First-principles data

We ran hybrid DFT (HSE06) on MoOBrCl3 (P1) and found that its calculated band gap is 1.73 eV.

When BiScPb2O6 (Fm-3m) is calculated with hybrid DFT (HSE06), the mean electron effective mass is 0.38 electron masses.

We ran DFT (PBEsol) on Sn6Cu3Ag2Pd (P3m1) and found that its formation energy is -0.13 eV per atom.

When Li5HCl4 (I4/mmm) is calculated with DFT (PBEsol), the mean electron effective mass is 0.94 electron masses.

As measured, unstrained AgAlSe2 (chalcopyrite, I-42d) has a refractive index of 2.47. We ran HSEsol on silver aluminum selenide (AgAlSe2) (P-4m2) (under biaxial strain of +3% in the (001) plane, other dimensions fixed) and found that its onset of strong absorption (10 per μm) is 3.352 eV, its reflectance at 589 nm is 19.92 %, its refractive index at 589 nm is 2.605, its extinction coefficient at 589 nm is 0.130, its refractive index at 193 nm is 2.533 and its extinction coefficient at 193 nm is 1.671.

We ran SCAN+rVV10 on InNbF5 (Imma) and found that its density of states within about 0.4 eV of the Fermi level is 0.421 states/eV per atom.

When ZrCu (Cm) is calculated with DFT (PBEsol), the shortest distance from Cu to another atom is 2.516 Å.

When PtTi3S8 (R-3m) (at 3 gigapascals) is calculated with HSE12s, the calculated smallest direct gap is 0.666 eV.

When IrCoF6 (P-3) is calculated with PET-OMat-S (machine-learned potential), the transverse speed of sound in a polycrystal is 2.079 km/s and the elastic Debye temperature is 290.1 K.

We ran HSE06+D3 on HP1-silicon disulfide (+2.4% shear, axes [010] and [100]) and found that its calculated band gap is 4.31 eV.

When BiGaS2 (R-3m) is calculated with DFT (LDA), the volume is 22.4 Å³ per atom.

We ran DFT (r2SCAN) on V5Ti (Cmmm) (remark: without LO-TO splitting) and found that its highest zone-center phonon frequency is 271 cm⁻¹.